Computed values

With PBEsol on rescaled r2SCAN geometries, we obtain for Cl at a vacancy trap site in Ta in Im-3m (Cl next to 5 Ta, including the vacancy's formation, Cl taken from HCl with release of H2) (remark: not checked against measurements) a solution energy without ZPE correction of 2.39 eV and a solution energy E_sol with r²SCAN ZPE of 2.38 eV.

With r2SCAN on r2SCAN+rVV10 geometries, we obtain for one He atom in amorphous phase of Si2N2O (at one cell's lowest site, centred 2.58 Å from the nearest atom of the undisturbed glass, closest contact He to O 2.60 Å) (remark: not checked against measurements; a learned potential made the glass) an E(host + dissolved gas) − E(host) − E(free gas) of 0.08 eV.